| Compound | Space group | System | Functional | Remark | Result |
|---|---|---|---|---|---|
| rhombohedral PtPdGe4 | No. 166 | neutral Pd(Pt), 24-atom supercell, referenced to the pure elements | BEEF-vdW | doubtful: it includes the strain energy of another functional's geometry | defect formation enthalpy ΔH_f 0.3 eV |
| L12 NbRu3 | Pm-3m | Rh substituting for Nb, 1 in 8 | DFT-LDA | - | electronic density of states near the Fermi level (within about 0.4 eV) 1.061 states/eV per atom |